{"formula": "BaAg2SnTeS3", "sg": "No. 1", "xc": "r2SCAN+rVV10 and r2SCAN", "highest longitudinal piezoelectric constant e [C/m²]": 0.78, "effective d33 along the optimum direction [pC/N]": 26.0, "largest piezoelectric shear constant d [pC/N]": 61.2, "hydrostatic piezoelectric strain coefficient (magnitude) [pC/N]": 15.8, "largest longitudinal piezoelectric voltage constant [mV m/N]": 154, "largest squared thickness coupling factor [%]": 6.6}
{"formula": "Mg2ZnTeO6", "sg": "No. 146", "xc": "r2SCAN", "highest longitudinal piezoelectric constant e [C/m²]": 1.05, "effective d33 along the optimum direction [pC/N]": 8.4, "largest piezoelectric shear constant d [pC/N]": 15.6, "hydrostatic piezoelectric strain coefficient (magnitude) [pC/N]": 5.3, "largest longitudinal piezoelectric voltage constant [mV m/N]": 81.1, "largest squared thickness coupling factor [%]": 4.5}
{"formula": "AgZn2GaSe4", "sg": "I-42m", "xc": "r2SCAN", "highest longitudinal piezoelectric constant e [C/m²]": 0.04, "effective d33 along the optimum direction [pC/N]": 0.6, "largest piezoelectric shear constant d [pC/N]": 2.0, "hydrostatic piezoelectric strain coefficient (magnitude) [pC/N]": 0.0, "largest longitudinal piezoelectric voltage constant [mV m/N]": 7.1, "largest squared thickness coupling factor [%]": 0.0}
{"formula": "Rb2LiPO4", "sg": "No. 36", "xc": "r2SCAN", "highest longitudinal piezoelectric constant e [C/m²]": 0.07, "effective d33 along the optimum direction [pC/N]": 1.3, "largest piezoelectric shear constant d [pC/N]": 2.4, "hydrostatic piezoelectric strain coefficient (magnitude) [pC/N]": 0.4, "largest longitudinal piezoelectric voltage constant [mV m/N]": 21.4, "largest squared thickness coupling factor [%]": 0.1}
{"formula": "copper metaborate CuB2O4", "xc": "r2SCAN and HSE06", "highest longitudinal piezoelectric constant e [C/m²]": 0.17, "effective d33 along the optimum direction [pC/N]": 0.8, "largest piezoelectric shear constant d [pC/N]": 1.4, "hydrostatic piezoelectric strain coefficient (magnitude) [pC/N]": 0.0, "largest longitudinal piezoelectric voltage constant [mV m/N]": 15.3, "largest squared thickness coupling factor [%]": 0.2}
{"formula": "Mg(IO3)2", "sg": "No. 4", "xc": "r2SCAN", "highest longitudinal piezoelectric constant e [C/m²]": 1.24, "effective d33 along the optimum direction [pC/N]": 41.2, "largest piezoelectric shear constant d [pC/N]": 38.7, "hydrostatic piezoelectric strain coefficient (magnitude) [pC/N]": 37.4, "largest longitudinal piezoelectric voltage constant [mV m/N]": 464, "largest squared thickness coupling factor [%]": 42.4}
{"formula": "Cs3(NH3)4F3", "sg": "No. 220", "xc": "r2SCAN", "highest longitudinal piezoelectric constant e [C/m²]": 0.06, "effective d33 along the optimum direction [pC/N]": 3.1, "largest piezoelectric shear constant d [pC/N]": 5.3, "hydrostatic piezoelectric strain coefficient (magnitude) [pC/N]": 0.0, "largest longitudinal piezoelectric voltage constant [mV m/N]": 51.5, "largest squared thickness coupling factor [%]": 0.1}
{"formula": "SrZnB2O5", "sg": "No. 5", "xc": "r2SCAN", "highest longitudinal piezoelectric constant e [C/m²]": 0.75, "effective d33 along the optimum direction [pC/N]": 9.5, "largest piezoelectric shear constant d [pC/N]": 21.8, "hydrostatic piezoelectric strain coefficient (magnitude) [pC/N]": 2.2, "largest longitudinal piezoelectric voltage constant [mV m/N]": 126, "largest squared thickness coupling factor [%]": 4.2}
{"formula": "GaAlAsP", "sg": "No. 160", "xc": "r2SCAN", "highest longitudinal piezoelectric constant e [C/m²]": 0.14, "effective d33 along the optimum direction [pC/N]": 1.1, "largest piezoelectric shear constant d [pC/N]": 1.9, "hydrostatic piezoelectric strain coefficient (magnitude) [pC/N]": 0.1, "largest longitudinal piezoelectric voltage constant [mV m/N]": 11.0, "largest squared thickness coupling factor [%]": 0.1}
{"formula": "Ba3SrMg2Te2O12", "sg": "No. 160", "xc": "r2SCAN", "highest longitudinal piezoelectric constant e [C/m²]": 0.19, "effective d33 along the optimum direction [pC/N]": 0.9, "largest piezoelectric shear constant d [pC/N]": 1.6, "hydrostatic piezoelectric strain coefficient (magnitude) [pC/N]": 0.2, "largest longitudinal piezoelectric voltage constant [mV m/N]": 6.4, "largest squared thickness coupling factor [%]": 0.1}
{"formula": "CuGaGeS4", "sg": "I-4", "xc": "r2SCAN", "highest longitudinal piezoelectric constant e [C/m²]": 0.14, "effective d33 along the optimum direction [pC/N]": 1.5, "largest piezoelectric shear constant d [pC/N]": 2.7, "hydrostatic piezoelectric strain coefficient (magnitude) [pC/N]": 0.0, "largest longitudinal piezoelectric voltage constant [mV m/N]": 17.9, "largest squared thickness coupling factor [%]": 0.2}
{"formula": "kalsilite (KAlSiO4)", "sg": "No. 173", "xc": "r2SCAN", "highest longitudinal piezoelectric constant e [C/m²]": 0.40, "effective d33 along the optimum direction [pC/N]": 2.1, "hydrostatic piezoelectric strain coefficient (magnitude) [pC/N]": 1.1, "largest longitudinal piezoelectric voltage constant [mV m/N]": 36.5, "largest squared thickness coupling factor [%]": 1.3, "largest squared electromechanical coupling factor for thickness-shear vibration [%]": 0.6}
{"formula": "LaGeSbO6", "sg": "P312", "xc": "r2SCAN", "highest longitudinal piezoelectric constant e [C/m²]": 0.24, "effective d33 along the optimum direction [pC/N]": 2.2, "largest piezoelectric shear constant d [pC/N]": 4.9, "hydrostatic piezoelectric strain coefficient (magnitude) [pC/N]": 0.0, "largest longitudinal piezoelectric voltage constant [mV m/N]": 15.9, "largest squared thickness coupling factor [%]": 0.1}
{"formula": "MnSb3(PO4)6", "sg": "P1", "xc": "r2SCAN+U and HSE06", "highest longitudinal piezoelectric constant e [C/m²]": 0.14, "effective d33 along the optimum direction [pC/N]": 3.1, "largest piezoelectric shear constant d [pC/N]": 6.9, "hydrostatic piezoelectric strain coefficient (magnitude) [pC/N]": 0.4, "largest longitudinal piezoelectric voltage constant [mV m/N]": 52.7, "largest squared thickness coupling factor [%]": 0.3}
{"formula": "CuMgMn3O8", "sg": "No. 8", "xc": "r2SCAN+U and HSE06", "highest longitudinal piezoelectric constant e [C/m²]": 0.46, "effective d33 along the optimum direction [pC/N]": 3.2, "largest piezoelectric shear constant d [pC/N]": 5.7, "hydrostatic piezoelectric strain coefficient (magnitude) [pC/N]": 1.8, "largest longitudinal piezoelectric voltage constant [mV m/N]": 29.9, "largest squared thickness coupling factor [%]": 1.0}
{"formula": "Sr(OH)Cl", "sg": "No. 186", "xc": "r2SCAN", "highest longitudinal piezoelectric constant e [C/m²]": 0.40, "effective d33 along the optimum direction [pC/N]": 9.1, "largest piezoelectric shear constant d [pC/N]": 14.1, "hydrostatic piezoelectric strain coefficient (magnitude) [pC/N]": 2.1, "largest longitudinal piezoelectric voltage constant [mV m/N]": 170, "largest squared thickness coupling factor [%]": 5.0}